- Br<sub>3</sub>CsMn in P6<sub>3</sub>/mmc: MS1 (remark: not the ground state) highest spin magnetic moment among all atomic sites 4.496 μ_B [expt.: ordered moment 3.5 μB (CsNiCl3 type, for Mn, 4.5 K)]
- Ag<sub>2</sub>MnS<sub>4</sub>Sn in I-4: PBEsol+U highest spin magnetic moment among all atomic sites 4.485 μ_B
- Al<sub>11</sub>N<sub>12</sub>Na in R3, well-separated dopants: optB88-vdW (remark: doubtful: a missing or small moment may come from starting with too little spin, or none) highest spin magnetic moment among all atomic sites 0.000 μ_B
- HLiNd<sub>2</sub>O<sub>3</sub> in Immm: HSE06 highest spin magnetic moment among all atomic sites 2.831 μ_B